First-principles data

## gas-phase dissociative electron attachment e⁻ + Hf(OMe)3(OSiMe3) → Hf(OMe)2(OSiMe3) + OCH3⁻
PBE0-D3(BJ)//ωB97X-D3(BJ) results
remark: not checked against measurements
thermochemical threshold E_th(0 K): 3.56 eV